We ran HSEsol on ordered In₀.₅Ga₀.₅S (space group No. 156) (lattice parameters set to InGaSe₂ values) and found that its computed direct band gap is 1.366 eV and its harmonic mean of the directional hole effective masses is 0.723 m_0. When 8H-silicon carbide (ε_biax = -1.6% in the (112̄0) plane) is calculated with mBJ, the computed direct band gap is 3.832 eV. When unstrained SiC (cubic, F-43m) is measured, the smallest direct gap is 6.0 eV (300 K). We ran M06-SX on AsTe₂ (space group No. 12) and found that its computed direct band gap is 0.646 eV. We ran HSE06 on 2H-barium nickelate and found that its computed direct band gap is 3.257 eV.